Computed values

formula  space group  theory  average volume per atom [Å³/atom]
Zr7Ta8GaC16  P-1  r2SCAN  11.9
MnGe2Se4  No. 9  r2SCAN  27.0